First-principles data

We ran LAK on an O vacancy in a stack of amorphous SiO₂ sandwiched between Ru(0001) electrodes, with an excess of 1.1 O per nm² (3.8 angstrom from the electrode's outer atomic plane at interface no. 1, inside non-crystalline SiO₂, bonding partners 2 Si, 10.5×10¹³ per square centimetre) (remark: one site in one model) and found that its Bader charge transfer from defect to electrode, in electrons gained by the electrode is -0.03. When interstitial O in a stack of amorphous HfO2 and amorphous SiO2 between TiN(001) electrodes with 1.7 more O per nm² (10.5 Å from the electrode's outer plane at interface 1 (with the amorphous HfO2) and 1.7 Å from the boundary between the oxides, in the amorphous HfO2, 8.6×10¹³ per cm²) is calculated with r2SCAN (remark: one site in one model; the defect moves or rebonds away from this site), the Bader charge transfer from defect to electrode, in electrons gained by the electrode is -0.95, the Bader charge on O is -1.30 e and the nearest-neighbor distance of the O atom, to Hf is 1.94 angstrom. When an O vacancy in a stack of monoclinic HfO2(010) between Pt(111) electrodes (2.1 Å from the electrode's outer plane at interface 2, at a site bonded to 3 Hf + 1 Pt, 9.4×10¹³ per cm²) is calculated with HSE06 (remark: one site in one model; run without spin), the Bader charge transfer from defect to electrode, in electrons gained by the electrode is 0.87. We ran r2SCAN on La substituting for Zr in an orthorhombic Hf₀.₅Zr₀.₅O₂ capacitor with TiN(111) electrodes and 5.6 additional O atoms per nm² (2.9 Å from the outer electrode plane, interface 2, nearest neighbours 6 O, 6.3×10¹³ per cm²) (remark: one site in one model) and found that its Bader charge transfer from defect to electrode, in electrons gained by the electrode is -0.37, its nearest-neighbor distance of the La atom, to O is 2.25 angstrom and its Bader charge on La is 2.12 e. We ran LAK on F-for-O substitution in the W(110)/a-HfO₂/W(110) stack (excess O: 6.2 nm⁻²) (9.5 angstrom from the electrode's outer atomic plane at interface no. 1, inside non-crystalline HfO₂, bonding partners 4 Hf, 8.8×10¹³ per square centimetre) (remark: one site in one model) and found that its Bader charge transfer from defect to electrode, in electrons gained by the electrode is 0.43 and its Bader charge on F is -0.82 e. When an O vacancy in a stack of monoclinic HfO₂(001) sandwiched between TaC(001) electrodes (N = 7.5×10¹³ cm⁻², 2.1 Å from the electrode's outermost plane at interface 1, site with 2 Hf and 1 Ta bonds) is calculated with LAK (remark: one site in one model; includes another atom's leaving its site), the Bader charge transfer from defect to electrode, in electrons gained by the electrode is 0.68. When an O vacancy in a stack of amorphous Al2O3 between TiN(001) electrodes with 5.2 more O per nm² (2.1 Å from the electrode's outer plane at interface 2, at a site bonded to 1 Al + 1 Ti, 8.6×10¹³ per cm²) is calculated with r2SCAN (remark: one site in one model), the Bader charge transfer from defect to electrode, in electrons gained by the electrode is 0.78 and the d_min(Ti–Al) across the vacancy is 4.19 angstrom. We ran LAK on F on O's site in a stack of monoclinic HfO2(010) between TiN(001) electrodes with 7.5 more O per nm² (1.6 Å from the electrode's outer plane at interface 1, at a site bonded to 1 Hf + 1 Ti, 9.4×10¹³ per cm²) (remark: one site in one model) and found that its Bader charge transfer from defect to electrode, in electrons gained by the electrode is 0.35 and its Bader charge on F is -0.78 e.